ωB97X-D3(BJ) predicts that the gas-phase reaction HfCl4 + HOSiH2OSiH2OH → Hf(OSiH2OSiH2OH)Cl3 + HCl (second reactant: a molecular model of a pair of neighbouring silanols; surface modeled: silica) has a length of the newly formed H–Cl bond in the second product of 1.28 angstrom and a Mayer bond order between the newly bonded H and Cl atoms in the second product of 0.99.